{"formula": "MgZn2Se3", "sg": "Imm2", "xc": "r2SCAN meta-GGA", "ion-clamped dielectric constant (r²SCAN)": 5.56}
{"formula": "K2PbIn2O6", "sg": "C2/m", "xc": "r2SCAN meta-GGA", "ion-clamped dielectric constant (r²SCAN)": 3.60}
{"formula": "K2AgNbS4", "sg": "Fddd, No. 70", "xc": "r2SCAN meta-GGA", "ion-clamped dielectric constant (r²SCAN)": 4.06}
{"formula": "LuYO2(O2)", "sg": "Cm, No. 8", "xc": "r2SCAN meta-GGA", "ion-clamped dielectric constant (r²SCAN)": 3.92}
{"formula": "ordered Mg0.4Cd0.2Zn0.4S", "sg": "I-4m2, No. 119", "xc": "r2SCAN meta-GGA", "ion-clamped dielectric constant (r²SCAN)": 4.70}
{"formula": "ScBO2Se", "sg": "Cmc21", "xc": "r2SCAN meta-GGA", "ion-clamped dielectric constant (r²SCAN)": 4.91}
{"formula": "Mg4ZrN4", "sg": "P-1", "xc": "r2SCAN meta-GGA", "ion-clamped dielectric constant (r²SCAN)": 5.50}
{"formula": "ordered BeGeAs0.5P1.5", "sg": "C2, No. 5", "xc": "r2SCAN meta-GGA", "ion-clamped dielectric constant (r²SCAN)": 9.96}
{"formula": "ordered Hg0.25Cd0.75S", "sg": "P-43m, No. 215", "xc": "r2SCAN meta-GGA", "ion-clamped dielectric constant (r²SCAN)": 6.25}
{"formula": "BaCu2O2", "sg": "I41/amd, No. 141", "xc": "r2SCAN meta-GGA", "ion-clamped dielectric constant (r²SCAN)": 5.51}
{"formula": "stannite Cu2ZnSiTe4", "sg": "I-42m", "xc": "r2SCAN meta-GGA", "ion-clamped dielectric constant (r²SCAN)": 10.83}
{"formula": "elpasolite Rb2NaAlF6", "sg": "Fm-3m", "xc": "r2SCAN meta-GGA", "ion-clamped dielectric constant (r²SCAN)": 2.04}
{"formula": "K2ZnSi2O6", "sg": "C2221, No. 20", "xc": "r2SCAN meta-GGA", "ion-clamped dielectric constant (r²SCAN)": 2.55}
{"formula": "ThZnAsN", "sg": "P4/nmm, No. 129", "xc": "r2SCAN meta-GGA", "ion-clamped dielectric constant (r²SCAN)": 11.23}
{"formula": "In2MoO6", "sg": "P42/mnm, No. 136", "xc": "r2SCAN meta-GGA", "ion-clamped dielectric constant (r²SCAN)": 5.76}
{"formula": "LiBaScS3", "sg": "Cmcm, No. 63", "xc": "r2SCAN meta-GGA", "ion-clamped dielectric constant (r²SCAN)": 5.67}
{"formula": "lanarkite-type Pb2MoO5", "xc": "r2SCAN meta-GGA", "ion-clamped dielectric constant (r²SCAN)": 4.39}
{"formula": "Ca2Sn3O8", "sg": "C2/m, No. 12", "xc": "r2SCAN meta-GGA", "ion-clamped dielectric constant (r²SCAN)": 3.45}
{"formula": "ordered Sn0.5Si0.5O2", "sg": "I-4, No. 82", "xc": "r2SCAN meta-GGA", "ion-clamped dielectric constant (r²SCAN)": 2.46}
{"formula": "Na2W2O7", "sg": "P-1, No. 2", "xc": "r2SCAN meta-GGA", "ion-clamped dielectric constant (r²SCAN)": 3.49}
{"formula": "BeCdSn2P4", "sg": "I-4, No. 82", "xc": "r2SCAN meta-GGA", "ion-clamped dielectric constant (r²SCAN)": 10.34}
{"formula": "Li3Ca2SbO6", "sg": "Fddd", "xc": "r2SCAN meta-GGA", "ion-clamped dielectric constant (r²SCAN)": 3.21}
{"formula": "beta-B2O3", "xc": "r2SCAN meta-GGA", "ion-clamped dielectric constant (r²SCAN)": 2.89}
{"formula": "KReO4", "sg": "I41/a", "xc": "r2SCAN meta-GGA", "ion-clamped dielectric constant (r²SCAN)": 2.72}
{"formula": "CdAl4As4Se", "sg": "R3m, No. 160", "xc": "r2SCAN meta-GGA", "ion-clamped dielectric constant (r²SCAN)": 7.93}
{"formula": "MgHg3Se4", "sg": "P-43m", "xc": "r2SCAN meta-GGA", "ion-clamped dielectric constant (r²SCAN)": 9.57}
{"formula": "Cd3In2S6", "sg": "R3", "xc": "r2SCAN meta-GGA", "ion-clamped dielectric constant (r²SCAN)": 5.35}
{"formula": "CdBeSe2", "sg": "Pna21, No. 33", "xc": "r2SCAN meta-GGA", "ion-clamped dielectric constant (r²SCAN)": 6.08}
{"formula": "zinc-blende BePo", "sg": "F-43m, No. 216", "xc": "r2SCAN meta-GGA", "ion-clamped dielectric constant (r²SCAN)": 8.38}
{"formula": "Ca4Al2Si2O11", "sg": "Cc", "xc": "r2SCAN meta-GGA", "ion-clamped dielectric constant (r²SCAN)": 3.22}
{"formula": "ordered CaTe0.5Se0.5", "sg": "R3m, No. 160", "xc": "r2SCAN meta-GGA", "ion-clamped dielectric constant (r²SCAN)": 3.86}
{"formula": "orthorhombic ZnGeN2", "sg": "Pna21, No. 33", "xc": "r2SCAN meta-GGA", "ion-clamped dielectric constant (r²SCAN)": 5.54}